{"compound": "N6 Sc3 Ta1 Ti2", "space_group": "C2/m", "system": "W replacing Ti (W_Ti), 1 in 6", "method": "DFT-HSE06", "density of states within about 0.4 eV of the Fermi level [states/eV per atom]": 0.264}
{"compound": "Ge2BiSb3Te8", "space_group": "Cm", "method": "DFT (LDA)", "remark": "doubtful: the gap is so narrow that the bands may be inverted", "hole mass (harmonic mean over directions) [m_e]": 0.212}
{"compound": "Ba6 Ga5 N1", "space_group": "R-3c", "method": "r2SCAN+SOC", "density of states within about 0.4 eV of the Fermi level [states/eV per atom]": 0.453}
{"compound": "Bi1 O4 Y1", "space_group": "P2/c", "method": "mTASK", "calculated band gap [eV]": 1.85}